{"compound": "TlSbO3", "space_group": "P-31c", "method": "r²SCAN+rVV10", "shear modulus [GPa]": 26, "Young's modulus [GPa]": 65}
{"compound": "UAsSe", "space_group": "P4/nmm", "method": "r2SCAN", "shear modulus [GPa]": 51, "Young's modulus [GPa]": 128}
{"compound": "Lu2CSb", "space_group": "P63/mmc", "method": "r2SCAN", "shear modulus [GPa]": 56.7, "Young's modulus [GPa]": 143}
{"compound": "ZnCuScP2", "space_group": "P3m1, trigonal", "method": "r2SCAN", "shear modulus [GPa]": 61, "Young's modulus [GPa]": 152}
{"compound": "LiBO2", "space_group": "C222", "method": "r2SCAN", "shear modulus [GPa]": 114, "Young's modulus [GPa]": 283}
{"compound": "AuLu3C", "space_group": "Pm-3m, cubic", "method": "r2SCAN", "shear modulus [GPa]": 58, "Young's modulus [GPa]": 145}
{"compound": "zinc-blende CdS", "space_group": "F-43m", "system": "no spin", "method": "r²SCAN+rVV10", "shear modulus [GPa]": 16, "Young's modulus [GPa]": 44, "observed": "CdS (P63mc): shear modulus = 15 GPa; CdS (hexagonal, P63mc): Young's modulus = 42 GPa (polycrystal, 293 K)"}
{"compound": "Al2Ni3V", "space_group": "P-3m1, trigonal", "method": "PBE", "shear modulus [GPa]": 70, "Young's modulus [GPa]": 185}
{"compound": "CuAlS2", "space_group": "R3m", "method": "r2SCAN", "shear modulus [GPa]": 22.2, "Young's modulus [GPa]": 62}
{"compound": "Cu4Rb4Br11", "space_group": "P4/mmm, tetragonal", "method": "r²SCAN+rVV10", "shear modulus [GPa]": 14, "Young's modulus [GPa]": 37}
{"compound": "Re4BC", "space_group": "P-6m2, hexagonal", "method": "r2SCAN", "shear modulus [GPa]": 248, "Young's modulus [GPa]": 616}
{"compound": "Mo2Ti3Hf", "space_group": "Imm2, orthorhombic", "method": "PBE", "shear modulus [GPa]": 36, "Young's modulus [GPa]": 99}
{"compound": "Ru2LaP2", "space_group": "I4/mmm, tetragonal", "system": "treated as non-magnetic", "method": "r2SCAN", "shear modulus [GPa]": 69, "Young's modulus [GPa]": 174}
{"compound": "InAuLu", "space_group": "F-43m, cubic", "method": "r2SCAN", "shear modulus [GPa]": 20, "Young's modulus [GPa]": 55}
{"compound": "ReVNb2", "space_group": "Fm-3m, cubic", "method": "r2SCAN", "shear modulus [GPa]": 77.9, "Young's modulus [GPa]": 208}
{"compound": "CsNaBiSb", "space_group": "P212121", "method": "r²SCAN+rVV10", "shear modulus [GPa]": 5, "Young's modulus [GPa]": 13}
{"compound": "Ni3CoO4", "space_group": "Pm-3m", "method": "r2SCAN", "shear modulus [GPa]": 91, "Young's modulus [GPa]": 240}
{"compound": "Ta2ReCo", "space_group": "Fm-3m", "method": "r2SCAN", "shear modulus [GPa]": 115, "Young's modulus [GPa]": 298}
{"compound": "V2TiMgN4", "space_group": "P-3m1, trigonal", "method": "r2SCAN", "shear modulus [GPa]": 184, "Young's modulus [GPa]": 451}
{"compound": "Tl2HgSiPo4", "space_group": "I-42m, tetragonal", "method": "r²SCAN+rVV10", "shear modulus [GPa]": 11, "Young's modulus [GPa]": 30}
{"compound": "Bi2Ir", "space_group": "P2_1/c, monoclinic", "method": "r2SCAN", "shear modulus [GPa]": 56, "Young's modulus [GPa]": 143}
{"compound": "AuTbGe", "space_group": "P6_3mc, hexagonal", "method": "PBE", "shear modulus [GPa]": 45.7, "Young's modulus [GPa]": 118}
{"compound": "ZrCo2Ge2", "space_group": "I4/mmm", "method": "r2SCAN", "shear modulus [GPa]": 92, "Young's modulus [GPa]": 234}
{"compound": "Ag2Te", "space_group": "P212121", "method": "r²SCAN+rVV10", "shear modulus [GPa]": 17, "Young's modulus [GPa]": 47}